Simulation summary

crystal, case, functional, mean Ni–Ti bond distance across the interface between added atoms and substrate [Å], mean Si–Ti bond distance across the interface between added atoms and substrate [Å]
"Ti/NiSi₂(111), Si-terminated, CaF2-type substrate, one adsorbed Ti atom per cell", "cut with its top layer 0.78 Å above the next (Ni) layer, 151 Å² surface cell", r²SCAN, 2.77, 2.47